Computed values

crystal, case, theory, remark, quadrupole coupling C_Q of ⁶⁷Zn [MHz]
"a-InGaZnO₄ (low density, 4.75 g/cc)", "Zn atom (bonded to 4 O; 2.51 Å from the defect) at interstitial H (charge +1; as a hydroxyl; nearest metals Zn at 2.5 Å, In at 2.6 Å, Ga at 2.6 Å, Zn at 2.6 Å and Zn at 2.8 Å)", LAK on r2SCAN geometries, such values missed their lab check; a learned potential made the glass; includes a lasting rearrangement of the glass, -37.8